DFT results

Crystal & Space group & Case & Functional & Average DOS within approximately ±0.2 eV of the Fermi level [states/eV per atom] \\
\hline
NiBiTe & Pmn21 & (110) surface, 12.7 Å film & rVV10 & 0.606 \\